Simulation summary

Crystal & System & Functional & Remark & Reaction energy for separately adsorbed reactants and products [eV] \\
\hline
the reaction Ru(EtCp)(dmpd)* + H* → Ru(EtCp)* + Hdmpd* on Ru(0001) & Hdmpd: 2,4-dimethyl-1,3-pentadiene, dmpd: 2,4-dimethylpentadienyl & r2SCAN+rVV10//rev-vdW-DF2 & this method puts whole depositions too far uphill; an adsorbed state has a lower form, perhaps behind a barrier & -2.42 \\